DFT results

NbHfAsP in P63mc was studied in r2SCAN meta-GGA, where its formation energy from the elements equals -1.1 eV/atom.
In2Al5Sb7 in R3m was studied in DFT (PBEsol), where its formation energy from the elements equals -0.1 eV/atom.
Zn5MgSe2Te4 in P3m1 was studied in PET-OMAD-S (machine-learned potential), where its formation energy from the elements equals -0.6 eV/atom.
Ca2Ag3La in P4/mmm was studied in r2SCAN meta-GGA, where its formation energy from the elements equals -0.3 eV/atom.